Within DFT-r2SCAN, the neutral Se vacancy (VSe) (site 1 of 3) in Sc6PtSe5 (C2/m) (36-atom supercell, referenced to the pure elements) is found to have an E_f of 4.62 eV.
Within HSE06@PBE, a (010)-oriented surface of strontium sulfite (P21/m) (10.5 Å thick film) is found to have an E_vac − E_VBM of 6.71 eV.
Within r2SCAN+rVV10, the neutral Al vacancy (VAl) (site 1 of 2) in GaAl3N4 (P-4m2) (32-atom supercell) is found to have a net spin magnetisation per cell of 1 Bohr magnetons and a largest atomic spin magnetic moment of 0.196 Bohr magnetons.
Within DFT-PBEsol, a neutral Y-on-Sn antisite (YSn) in Y6CoSn2 (P31m) (27-atom supercell) is found to have a near-Fermi-level density of states (DOS, window half-width ≈ 0.4 eV) of 1.111 states/eV per atom.
Ca4RhAu3 (R-3m) was studied in r2SCAN+D3(BJ)+SOC (remark: doubtful: it includes the strain energy of another functional's geometry), where its ΔEf equals -0.70 eV per atom.
Ga replacing Zn (GaZn) in orthorhombic copper zinc silicon sulfide (substitution level 1/4) was studied in DFT-HSE06, where its calculated largest gap near EF equals 1.039 eV, its calculated highest occupied to lowest unoccupied eigenvalue gap equals 0.598 eV, its net spin magnetisation per cell equals 1 Bohr magnetons and its largest atomic spin magnetic moment equals 0.259 Bohr magnetons. In the lab, undoped Cu2ZnSiS4 (orthorhombic, wurtzite-derived, Pmn21) shows a band gap of 3.25 eV.
Within DFT-r2SCAN, the (100) surface of avogadrite (KBF4) (Pnma) (8.6 Å film) is found to have a specific surface energy of 0.26 J/m².
Sr2GeS4 (Fddd) was studied in r2SCAN0, where its calculated band gap Eg equals 4.25 eV.
A (100)-oriented surface of RuNbO4 (P-421m) (9.6 Å thick film) was studied in DFT-PBEsol, where its near-Fermi-level density of states (DOS, window half-width ≈ 0.2 eV) equals 0.383 states/eV per atom.
Within r2SCAN+rVV10, a neutral Au-on-In antisite (next to 1 Ag, 1 Au, 3 In and 4 Ni) in Ni4AuAgIn6 (P2/m) (36-atom cell) is found to have a near-Fermi-level density of states (DOS, window half-width ≈ 0.4 eV) of 0.459 states/eV per atom.
Within DFT-r2SCAN, a (110) film of FeCoZn (about 10 Å thick, with Ni for the outermost Co) is found to have a near-Fermi-level density of states (DOS, window half-width ≈ 0.2 eV) of 0.585 states/eV per atom, a spin polarization P close to the Fermi level of -49.69 % and a largest atomic spin magnetic moment of 3.012 Bohr magnetons.
N at a substitutional site (NGe) in hexagonal-diamond germanium (P63/mmc) (substitution level 1/48) was studied in DFT-PBEsol (remark: doubtful), where its substitution energy E_sub equals 1.87 eV.
Zn replacing Ni (ZnNi) in NiCuSn2 (Pmma) (substitution level 1/8) was studied in DFT-HSE06, where its near-Fermi-level density of states (DOS, window half-width ≈ 0.4 eV) equals 0.357 states/eV per atom.
Within r2SCAN+SOC, a neutral As self-interstitial (As(i)) in Sc5As3 (P63/mcm) (32-atom supercell) is found to have a near-Fermi-level density of states (DOS, window half-width ≈ 0.4 eV) of 0.705 states/eV per atom.
Within DFT-r2SCAN, Ca3Ag7Zn2 (R-3m) is found to have a near-Fermi-level density of states (DOS, window half-width ≈ 0.4 eV) of 0.450 states/eV per atom.
Within MACE-MPA-0+D3(BJ) (machine-learned potential), a neutral Zn-on-Sn antisite (ZnSn) (site 2 of 2) in Cd3ZnSn2O8 (Pm) (28-atom supercell, referenced to the pure elements) is found to have an E_f of 4.03 eV.
Ta2W2SSe7 (P3m1) was studied in HISS, where its near-Fermi-level density of states (DOS, window half-width ≈ 0.4 eV) equals 0.288 states/eV per atom.
Within DFT-PBEsol, Li3AlGa2O6 (C2/m) is found to have a ΔEf of -2.32 eV per atom.
antiperovskite Sr3NSb was studied in DFT-PBEsol, where its volume per atom equals 27.2 Å^3/atom.
VRh8 (I4/mmm) was studied in optB86b-vdW, where its near-Fermi-level density of states (DOS, window half-width ≈ 0.2 eV) equals 1.111 states/eV per atom.
NbTi2SnS8 (C2) was studied in r2SCAN+D3(BJ), where its lattice parameter a equals 11.48 Å, its unit-cell parameter b equals 7.051 Å, its c equals 6.089 Å, its theoretical density equals 3.799 g/cm^3, its average nearest-neighbour interatomic distance equals 2.416 Å and its conventional unit-cell parameter β equals 90.03 deg.
Within r2SCAN+D3(BJ), CaSn2O3 (Pnma) is found to have a calculated smallest direct gap of 1.842 eV.
SrCaNi4F12 (C2/m) was studied in DFT-PBEsol (remark: doubtful), where its average electron effective mass equals 5.26 mₑ.
A (001)-cut slab of TiPdP (thickness ≈ 11 Å, indices referred to the ordered cell) was studied in DFT-HSE06, where its WF equals 3.77 eV.
Within DFT-PBEsol, Fe replacing In (FeIn) (4-fold site) in In3S4 (I41/amd) (substitution level 1/12) is found to have a substitution energy E_sub of 0.07 eV.
Within DFT-HSE06, Pb replacing As (PbAs) in La4BiAs2 (P21/m) (substitution level 1/8) is found to have a substitution energy E_sub of 2.36 eV.
Within DFT (LDA), hafnium monosilicide (Fm-3m) is found to have a near-Fermi-level density of states (DOS, window half-width ≈ 0.4 eV) of 0.274 states/eV per atom.
Within MEAM (force field), Fe7Pt6 (R-3m) is found to have a volume per atom of 13.2 Å^3/atom.
The neutral F vacancy (VF) (site 3 of 3) in PdGaF6 (P-1) (32-atom supercell, referenced to the pure elements) was studied in DFT-r2SCAN, where its E_f equals 2.31 eV.
RuRhNi2Al4 (P4/mmm) was studied in DFT-HSE06, where its near-Fermi-level density of states (DOS, window half-width ≈ 0.4 eV) equals 0.314 states/eV per atom.
Within PET-MAD-S 1.6 (machine-learned potential), a (101)-oriented surface of TaV4Mo5 (P4/mmm) (9.0 Å thick film) is found to have a specific surface energy of 3.12 J/m².
K2Cd2STeSe (Cm) was studied in DFT-PBEsol (remark: doubtful), where its total (electronic + ionic) dielectric constant equals 13.4.